Calculated properties

Calculations on the aqueous conversion of [HfF4(H2O)2] (octahedral, singlet) to [HfF4(H2O)4] (dodecahedral, singlet) (balanced by liquid water) with ωB97M-V/SMD//B3LYP-D4 with 12 explicit outer waters and a learned potential's vibrations (remark: not checked against measurements; unsure by about 10 kJ/mol) yield a standard Gibbs energy change at 25 °C of 0.0 kJ/mol.
With LC-ωPBE-D3(BJ)/SMD//B3LYP-D4 with no outer waters, we obtain for the aqueous conversion of [Ga(NO2)(H2O)5]²⁺ (octahedral, singlet, ligand bound by 1 O) to [Ga(NO2)(H2O)5]²⁺ (octahedral, singlet, ligand bound by 1 N) (ligand, in any protonation state: nitrite) (remark: not checked against measurements) a standard Gibbs energy change at 25 °C of 16.6 kJ/mol.